Simulation summary

We ran PET-OMat-S (machine-learned potential) on Lu3NiGa2Zn3 [P-62m, No. 189] (remark: without LO-TO splitting) and found that its highest phonon wavenumber at q = 0 (without LO–TO splitting) is 194 1/cm.